First-principles data

tetragonal aluminum monoxycarbide (P-4m2, tetragonal), ε_biax = +4.5% in the (001) plane, all other strains zero | HSE | computed band gap 2.25 eV
tetragonal Ti3Pt4 (I4/mmm, tetragonal) | GGA-PBEsol | formation energy -0.82 eV/atom